Bi2H2ClI3 (P3m1) by SCAN (remark: doubtful: it includes the strain energy of another functional's geometry) -> ΔEf -0.23 eV per atom
CuIn3P2Se2 (P-4m2) by LAK (remark: doubtful: it includes the strain energy of another functional's geometry) -> ΔEf -0.54 eV per atom